Computed values

With DFT-LDA, we obtain for Ce-substituted HfO₂ with the tetragonal P42/nmc structure and an Ce cation fraction of 6.25% (ε_xx = ε_yy = 0% referred to the polar phase's (111) plane, this phase's own lowest-energy orientation, one SQS realization, Hf₃₀Ce₂O₆₄) (remark: the same calculation in r2SCAN+rVV10 missed its lab check) an energy relative to the polar Pca21 film of 52.5 meV per formula unit.
With ωB97M(2) with measured sublimation enthalpies and rev-vdW-DF2's formation energy of the solid, we obtain for the Mo(CO)₆(g)/Si₂H₆(g) process that deposits one formula unit of solid MoSi₂ and evolves 6 CO(g) and 3 H₂(g) (remark: the same calculation in ωB97M-V missed its lab check) a reaction enthalpy at 298 K of 1.05 eV.